Formula; Space group; Case; Functional; Remark; Substitution energy [eV]
BiYLaTe; R3m, rhombohedral; substitutional Se impurity at the Te site, 1 of 7 replaced; r2SCAN meta-GGA; -; -0.61
AlInAs2; P3m1, trigonal; substitutional Mg impurity at the Al site, 1 of 9 replaced; HSE06 hybrid DFT; -; 0.72
BiAuSr2O6; C2/m, monoclinic; substitutional Lu impurity at the Sr site, 1 of 10 replaced; HSE06 hybrid DFT; doubtful: it includes the strain energy of another functional's geometry; -0.92
Al3Sc5; C2/m, monoclinic; substitutional Zn impurity at the Al site (next to 12 Sc), 1 of 12 replaced; r2SCAN meta-GGA; -; 0.60
Nb3B2; P4/mbm; N substituting for B, 1 in 12; DFT (PBEsol); -; 0.88
Nb2Ti3C2N3; I4/mmm, tetragonal; substitutional B impurity at the N site (next to 2 Nb and 4 Ti), 1 of 15 replaced; SevenNet-l3i5 (machine-learned potential); -; 1.59
ScTe; P63/mmc, hexagonal; substitutional Cd impurity at the Sc site, 1 of 16 replaced; HSE06 hybrid DFT; -; 2.15
MoZrSeTe3; P3m1, trigonal; substitutional I impurity at the Te site (site 3 of 3), 1 of 12 replaced; optB88-vdW; -; -0.81
SnHgAg2SSe3; Cm, monoclinic; substitutional Cd impurity at the Hg site, 1 of 4 replaced; DFT (PBEsol); -; -0.73
HgRbSbSe3; P21/c, monoclinic; substitutional In impurity at the Hg site, 1 of 4 replaced; HSE06 hybrid DFT; doubtful: the k-mesh, or the interpolation on it, may be too coarse; 0.06
TiV3In2C2; P3m1; Ta substituting for Ti, 1 in 4; r2SCAN meta-GGA; doubtful: it includes the strain energy of another functional's geometry; 0.64
Ba3Ge2Si2; Immm; Ga substituting for Si, 1 in 10; PET-OMAD-S (machine-learned potential); -; -0.19
scheelite-type SrMoO4; I41/a; Gd substituting for Sr, 1 in 4; r2SCAN meta-GGA; -; 0.16
LaNa2KCl6; R3, rhombohedral; substitutional Li impurity at the Na site (site 1 of 2), 1 of 6 replaced; r²SCAN+D3(BJ); doubtful: it includes the strain energy of another functional's geometry; 0.15
HfTiP; P31m; Zr substituting for Hf, 1 in 9; WC; doubtful: it includes the strain energy of another functional's geometry; -0.25
Ga9In2Mg; P4/mmm, tetragonal; substitutional Ge impurity at the In site, 1 of 8 replaced; r2SCAN meta-GGA; doubtful: it relaxed to a cell whose proportions differ from the given one's by over 8%; -0.23
LaYPdCu; F-43m; Ni substituting for Cu, 1 in 8; r²SCAN+rVV10; -; -0.13
MnSe; Amm2; Sb substituting for Se (5-fold site), 1 in 12; r²SCAN+rVV10; -; 2.34
tetragonal TiBaO3; P4mm, tetragonal; substitutional Ca impurity at the Ba site, 1 of 8 replaced; HSE06 hybrid DFT; doubtful: it includes the strain energy of another functional's geometry; 0.16
Ni4Pd3Co; C2/m, monoclinic; substitutional Zn impurity at the Co site, 1 of 4 replaced; r²SCAN+rVV10; doubtful: it includes the strain energy of another functional's geometry; -0.73
InCu4Au; F-43m, cubic; substitutional Cd impurity at the In site, 1 of 4 replaced; PET-OMAD-S (machine-learned potential); -; 0.09
Cu2Ag3; R-3m, rhombohedral; substitutional Pt impurity at the Ag site (next to 12 Ag), 1 of 21 replaced; DFT (PBEsol); -; -0.10
Hf3Sr2S8; C2/m, monoclinic; substitutional O impurity at the S site (site 2 of 3), 1 of 16 replaced; r2SCAN meta-GGA; -; -2.27
InNb2; I4/mmm, tetragonal; substitutional Cr impurity at the Nb site, 1 of 18 replaced; MACE-MPA-0 (machine-learned potential); -; 0.63